First-principles data

With GGA-PBEsol, we obtain for a neutral N vacancy (VN) (next to 5 Hf and 1 Zr) in ordered Hf<sub>1.5</sub>Zr<sub>0.5</sub>N in C2/m, #12 (36-atom cell, from the pure elements) an E<sub>form</sub> of 4.0 eV.
Calculations on Au<sub>4</sub>Ba<sub>2</sub>MgSi<sub>3</sub> in P-4m2, #115 with HLE17 yield an average DOS within approximately ±0.4 eV of the Fermi level of 0.423 states/eV per atom.
Calculations on neutral interstitial Ag (Ag<sub>i</sub>) in AgLa<sub>2</sub>Y in C2/m, #12 (32-atom cell) with r²SCAN yield an average DOS within approximately ±0.4 eV of the Fermi level of 1.076 states/eV per atom.
With r²SCAN, we obtain for a neutral Ir vacancy (VIr) (site 2 of 3) in ordered IrGa<sub>0.2</sub>Al<sub>0.8</sub> in P4/mmm, #123 (40-atom cell) a mean radial displacement of the defect's first coordination shell (positive outward) of -0.126 Å and a largest atomic shift in the host crystal of 0.126 Å.
With r2SCAN+D3(BJ), we obtain for Al<sub>2</sub>GaIn<sub>3</sub>N<sub>6</sub> in C2, #5 a mean atomic volume of 13 Å3/atom.
With PBEsol+DMFT, we obtain for Co incorporated on the Pd sublattice (CoPd) in PdSbTi<sub>6</sub> in Pm-3, #200 (1 in 4) a maximum long-time d-shell magnetic moment in the paramagnetic phase of 0.189 μ_B and a largest instantaneous d-shell magnetic moment of 1.680 μ_B.
With SevenNet-0 (machine-learned potential), we obtain for Na incorporated on the Ga sublattice (NaGa) in chalcopyrite CuGaSe<sub>2</sub> (1 in 10) a substitutional energy of 0.2 eV.
Calculations on ordered ZrRhIn<sub>0.25</sub>Ga<sub>0.75</sub> in Imm2, #44 with HSE (remark: doubtful: it includes the strain energy of another functional's geometry) yield an E<sub>form</sub> of -0.8 eV/atom.
With TM, we obtain for the (10-10) surface of CrIr<sub>2</sub> in P-62m, #189 (6.2 Å film) an average DOS within approximately ±0.2 eV of the Fermi level of 1.245 states/eV per atom, a spin polarization P close to the Fermi level of 19.68 % and a max. atomic spin moment m<sub>s</sub> of 2.500 μ_B.
With DFT-LDA, we obtain for InNp<sub>2</sub>Pt<sub>2</sub> in P4/mbm, #127 a magnetic moment of 1.4 Bohr magnetons per atom.
Calculations on Mg substituting for Ti (site 1 of 2) in Ti2Ir2Co2GaAl in P-4m2 (1 in 8) with r²SCAN yield an average DOS within approximately ±0.4 eV of the Fermi level of 0.309 states/eV per atom, a spin polarization P close to the Fermi level of 65.32 %, a total spin magnetic moment of the cell of 6.086 μ_B and a max. atomic spin moment m<sub>s</sub> of 1.226 μ_B.
Calculations on the (10-10) surface of BiKTe<sub>2</sub> in R-3m, #166 (3.9 Å film) with PBEsol+D3(BJ) (remark: doubtful: it includes the strain energy of another functional's geometry) yield a surface energy γ of 0.6 J/m2.
Calculations on a neutral Fe-on-Si antisite (site 2 of 4) in La2RuFeSi4 in Amm2 (32-atom cell, from the pure elements) with OFR2 (remark: doubtful: it includes the strain energy of another functional's geometry) yield an E<sub>form</sub> of 2.2 eV.
Calculations on a neutral Pd vacancy (VPd) (site 2 of 5) in AlHfPd<sub>14</sub> in P4/mmm, #123 (32-atom cell, from the pure elements) with r2SCAN+SOC yield an E<sub>form</sub> of 1.2 eV.
With vdW-DF-C09, we obtain for SeV in Pnma, #62 (remark: doubtful: it includes the strain energy of another functional's geometry) an E<sub>form</sub> of -0.6 eV/atom.
Calculations on Bi incorporated on the Sn sublattice (BiSn) in a sheet of ordered Sn<sub>0.5</sub>Ge<sub>0.5</sub>Se<sub>2</sub> (1 in 4) with HSE (remark: doubtful: it includes the strain energy of another functional's geometry) yield a substitutional energy of 1.2 eV.